First-principles data

Nb3CN2 (space group Immm) by PET-OMat-S (machine-learned potential) => G_VRH 144.0 GPa, Young's modulus E in the Hill approximation 368.2 GPa, Hill-averaged Poisson ratio 0.279, polycrystalline longitudinal sound velocity 7.742 km/s, polycrystalline transverse sound velocity 4.288 km/s, Debye characteristic temperature from elastic data 634.4 K
AgLiS (space group F-43m) by PBE+D3 => G_VRH 17.05 GPa, Young's modulus E in the Hill approximation 46.62 GPa, second-order elastic constant C11 82.87 GPa, second-order elastic constant C12 46.32 GPa, second-order elastic constant C44 16.28 GPa, Hill-averaged Poisson ratio 0.367
ZnSnO3 (space group C2/m) by PBE => G_VRH 45.75 GPa, Young's modulus E in the Hill approximation 121.5 GPa
K3TlCl4 (space group Pm-3m) by SevenNet-l3i5 (machine-learned potential) => G_VRH 8.56 GPa, Young's modulus E in the Hill approximation 21.91 GPa, frequency of the highest optical mode at Γ in the computed cell 120.4 cm^-1, formation energy referenced to the Fm-3m phases of KCl and TlCl -6.92 meV per atom, Hill-averaged Poisson ratio 0.280, polycrystalline longitudinal sound velocity 3.118 km/s